{"formula": "Sc in place of one Ru atom 4.2 Å below the Al/Ru-terminated RuAl(110) surface", "xc": "rev-vdW-DF2", "height h of Sc above the top atoms of the bare surface [Å]": -4.14, "off-site displacement of Sc [Å]": 0.09, "shortest d(Sc–Al) [Å]": 2.73, "shortest d(Sc–Ru) [Å]": 2.83, "atoms-in-molecules (AIM) charge of scandium [e]": 1.23, "largest host-lattice atomic displacement u_max [Å]": 0.25}
{"formula": "Sc in place of one Ru atom 3.0 Å below the Ru(10-10) surface", "xc": "rev-vdW-DF2", "height h of Sc above the top atoms of the bare surface [Å]": -2.98, "off-site displacement of Sc [Å]": 0.02, "shortest d(Sc–Ru) [Å]": 2.69, "atoms-in-molecules (AIM) charge of scandium [e]": 1.34, "largest host-lattice atomic displacement u_max [Å]": 0.08}